First-principles data

At the optB88-vdW//rev-vdW-DF2 level, Mo(OH)N adsorbed on Mo/N-terminated β-Mo2N(001) (remark: the same calculation in rev-vdW-DF2 missed its lab check) shows a formation energy taking Mo(s), NH3(g), H2O(g) and H2(g) as the reference states of -0.79 eV.